crystal & symmetry & system & functional & remark & result \\
\hline
monoclinic ZrO$_{2}$ & - & $\mathrm{Pt_{Zr}}$ center, μ$_{tot}$(q = +2) = 2 μB, μ$_{tot}$(q = +1) = 1 μB & HISS & the same atoms are lower as another defect; such values missed their lab check & vertical emission energy if radiative (electron capture at charge +2) 4.61 eV \\
α-Al$_{2}$O$_{3}$ & R$\bar{3}$c & $\mathrm{Vac_{O}}$–$\mathrm{C_{O}}$, μ$_{tot}$(q = 0) = 0 μB, μ$_{tot}$(q = -1) = 1 μB & HISS & a lower electronic state was found; such values missed their lab check & vertical emission energy if radiative (electron capture at charge 0) 2.22 eV; vertical photoionization energy (electron release from charge -1) 5.22 eV; vertical emission energy if radiative (hole capture at charge -1) 4.22 eV; vertical photoionization energy (hole release from charge 0) 7.23 eV \\
monoclinic HfO$_{2}$ & - & $\mathrm{Fe_{i}}$ center, μ$_{tot}$(q = +1) = 3 μB, μ$_{tot}$(q = 0) = 2 μB & HISS & the host also self-traps holes; such values missed their lab check & vertical emission energy if radiative (hole capture at charge 0) 4.23 eV \\
Si & - & $\mathrm{Te_{Si}}$–$\mathrm{Ge_{Si}}$, μ$_{tot}$(q = +2) = 0 μB, μ$_{tot}$(q = +1) = 1 μB & HSE & such energies were too low in their lab check & vertical emission energy if radiative (electron capture at charge +2) 0.36 eV; vertical photoionization energy (electron release from charge +1) 0.41 eV; vertical emission energy if radiative (hole capture at charge +1) 0.73 eV; vertical photoionization energy (hole release from charge +2) 0.78 eV \\
β-Ga$_{2}$O$_{3}$ & C2/m & $\mathrm{H_{i}}$–$\mathrm{N_{O}}$, oxygen site having 3 gallium neighbours, mean distance 1.87 Å, excess of spin-up over spin-down worth 1 μB at charge +1 and 0 μB at charge 0, charge 0 relaxed to a metastable form & DD-r2SCAN & one charge is never the lowest (negative U); the host also self-traps holes; such values missed their lab check & vertical emission energy if radiative (hole capture at charge 0) 2.33 eV; vertical photoionization energy (hole release from charge +1) 4.66 eV \\
BN & F-43m & vacancy of B, net spin 3 μB at charge 0 and 2 μB at charge -1 & HSE & such energies were too low in their lab check & vertical emission energy if radiative (electron capture at charge 0) 3.06 eV; vertical photoionization energy (electron release from charge -1) 4.01 eV; vertical emission energy if radiative (hole capture at charge -1) 1.78 eV; vertical photoionization energy (hole release from charge 0) 2.73 eV \\
4H-SiC & P63mc & B on C's site next to a vacancy of Si, on the hexagonal site of C and the quasi-cubic site of Si, net spin 1 μB at charge -2 and 0 μB at charge -3 & HSE & the same atoms are lower as another defect; such energies were too low in their lab check & vertical emission energy if radiative (electron capture at charge -2) 0.16 eV; vertical photoionization energy (electron release from charge -3) 0.81 eV; vertical emission energy if radiative (hole capture at charge -3) 2.33 eV; vertical photoionization energy (hole release from charge -2) 2.98 eV \\
GaN & - & $\mathrm{F_{i}}$–$\mathrm{Fe_{Ga}}$, overall spin moment 3 μB when the defect charge is +1, 4 μB when it is 0, metastable arrangement when it is 0 & HISS & the same atoms are lower as another defect; may be a broken-symmetry spin state; the pair isn't bound at some charges; such values missed their lab check & vertical emission energy if radiative (electron capture at charge +1) 2.81 eV; vertical photoionization energy (hole release from charge +1) 1.24 eV \\
antiferrodistortive TiSrO$_{3}$ & - & $\mathrm{Ru_{Ti}}$ center, μ$_{tot}$(q = 0) = 2 μB, μ$_{tot}$(q = -1) = 1 μB & DD-r2SCAN & depends on the cell's size; may include a distortion of the host itself; such values missed their lab check & vertical emission energy if radiative (electron capture at charge 0) 0.35 eV; vertical photoionization energy (electron release from charge -1) 1.99 eV; vertical emission energy if radiative (hole capture at charge -1) 1.76 eV; vertical photoionization energy (hole release from charge 0) 3.41 eV \\
MgO & Fm-3m & vacancy of O, net spin 1 μB at charge +1 and 0 μB at charge 0 & HISS & such values missed their lab check & vertical emission energy if radiative (electron capture at charge +1) 2.02 eV; vertical photoionization energy (electron release from charge 0) 4.59 eV; vertical emission energy if radiative (hole capture at charge 0) 3.22 eV; vertical photoionization energy (hole release from charge +1) 5.79 eV \\
tetragonal rutile SnO$_{2}$ & - & $\mathrm{Rh_{Sn}}$ center, μ$_{tot}$(q = +1) = 2 μB, μ$_{tot}$(q = 0) = 1 μB & DD-r2SCAN & such values missed their lab check & vertical emission energy if radiative (electron capture at charge +1) 1.96 eV; vertical photoionization energy (electron release from charge 0) 3.30 eV; vertical emission energy if radiative (hole capture at charge 0) 0.69 eV; vertical photoionization energy (hole release from charge +1) 2.03 eV \\
bixbyite In2O3 & Ia-3 & Mn on In's site, on the In site with 6 O neighbours at a mean 2.19 Å, net spin 3 μB at charge +1 and 4 μB at charge 0, in a metastable form at charge +1 & r²SCAN & the host also self-traps holes; such energies were too low in their lab check & vertical emission energy if radiative (hole capture at charge 0) 0.33 eV \\
zincblende Si$_{0.5}$Ge$_{0.5}$ & - & $\mathrm{Vac_{Si}}$–$\mathrm{Sb_{Si}}$, ordered compound, not a random alloy, M$_{tot}$(q = 0) = 1 μB, M$_{tot}$(q = -1) = 2 μB & DD-r2SCAN & the same atoms are lower as another defect; the spin is unsure; such values missed their lab check & vertical emission energy if radiative (electron capture at charge 0) 0.55 eV; vertical photoionization energy (electron release from charge -1) 0.74 eV; vertical emission energy if radiative (hole capture at charge -1) 0.36 eV; vertical photoionization energy (hole release from charge 0) 0.55 eV \\
diamond (C) & - & $\mathrm{H_{i}}$–$\mathrm{S_{C}}$, μ$_{tot}$(q = +1) = 0 μB, μ$_{tot}$(q = 0) = 1 μB & HSE & such energies were too low in their lab check & vertical emission energy if radiative (electron capture at charge +1) 0.86 eV; vertical photoionization energy (electron release from charge 0) 1.78 eV; vertical emission energy if radiative (hole capture at charge 0) 3.51 eV; vertical photoionization energy (hole release from charge +1) 4.44 eV \\
GaP & - & $\mathrm{Os_{Ga}}$ center, μ$_{tot}$(q = -1) = 2 μB, μ$_{tot}$(q = -2) = 3 μB & HSE & the spin is unsure; such energies were too low in their lab check & vertical emission energy if radiative (electron capture at charge -1) 0.14 eV; vertical photoionization energy (electron release from charge -2) 0.45 eV; vertical emission energy if radiative (hole capture at charge -2) 1.81 eV; vertical photoionization energy (hole release from charge -1) 2.12 eV \\